DFT results

| Compound | Symmetry | Functional | Heat of formation [eV atom⁻¹] |
|---|---|---|---|
| In2 N7 Sc2 Y3 | R3m | PET-OMat-S (machine-learned potential) | -1.23 |
| Li1 Te2 Y1 | P3m1 | PBEsol | -1.27 |
| Cu1 Ga3 Ni2 | P-3m1 | RPA@r2SCAN | -0.29 |
| La4In3Ga | R-3m | HSE06 | -0.63 |
| Ag1 Ir1 S2 | R3m | r2SCAN | -0.28 |
| Cu2 Ga3 | P-3m1 | PBEsol+D3(BJ) | -0.08 |
| Pd1 Sr1 Zn4 | P-6m2 | vdW-DF2 | -0.41 |
| NbCu4 | I4/m | r2SCAN+rVV10 | 0.12 |
| Hg1 I4 Li2 | P-42m | PET-OMAD-S (machine-learned potential) | -0.95 |
| Al2 Mo1 Ni1 | P4/mmm | MS2 | -0.35 |
| CsRb3Na4Se2Te2 | I4mm | PBEsol | -1.04 |
| WGeSi | P4/mmm | r2SCAN | -0.06 |
| Al1 Nb1 Pd1 | P63/mmc | HSE06 | -0.58 |
| O6 Si2 Ti1 | P-31m | RPA@r2SCAN | -2.97 |
| Cu1 Ga1 La1 | C2/m | r2SCAN+rVV10 | -0.48 |
| Cu3 In2 O6 Rh1 | C2/m | PBEsol | -1.03 |